First-principles data

DFT (PBEsol) gives sodium hydroselenide (NaHSe) in P21/m a CBM effective mass of 0.26 mₑ.
HSE06 hybrid DFT gives Si3Ge5O16 in P1 (external pressure of 1.5 GPa) a CBM effective mass of 0.45 mₑ.